First-principles data

Compound  Space group  System  Method  Remark  Result
zirconium disilicide  Cmcm  substitutional N (N_Si) in the off-centre configuration, 4c Si position, closest atom Si at 2.39 Å  PBEsol  not checked against measurements  formation energy relative to that of N's most stable site (extreme Zr-rich limit, where a native defect costs no energy) 0.00 eV; formation energy relative to that of N's most stable site (extreme Si-rich limit, where a native defect costs no energy) 2.00 eV; formation energy relative to that of N's most stable site (chemical potentials midway between their two extremes) 0.21 eV
Al8Mo3  C2/m  off-center N on Mo's site, the 2a Mo site, cell with β = 101°  PBEsol  not checked against measurements; a host atom left its site as it relaxed  formation energy relative to that of N's most stable site (extreme Al-rich limit, where a native defect costs no energy) 0.12 eV; formation energy relative to that of N's most stable site (extreme Mo-rich limit, where a native defect costs no energy) 2.55 eV; formation energy relative to that of N's most stable site (chemical potentials midway between their two extremes) 1.34 eV